Calculated properties

Re5In in Cmmm | r²SCAN | ΔH_f 0.35 eV atom⁻¹
Co2Pd2SbAs in P4mm | SevenNet-l3i5 (machine-learned potential) | ΔH_f -0.33 eV atom⁻¹